According to PET-OMat-S (machine-learned potential), Nb3MoCo3 (P6mm) has a ΔEf of -0.1 eV per atom. According to DFT-r2SCAN, neutral barium on the strontium site (Ba_Sr) in SnAl5Sr2Ba3 (P-6m2, no. 187) (periodic cell with 33 atoms) has an average DOS within approximately ±0.4 eV of the Fermi level of 0.403 states/eV per atom.